Computed values

r2SCAN, of the electrons alone, at long wavelengths gives BBe2CsF2O3 [R32] a birefringence of 0.058 and a refractive index of 1.505. Experiment gives it a size of the birefringence of 0.058 (at 1014 nm).
r2SCAN+rVV10 gives BeF4KLi [P63] an εs of 4.6.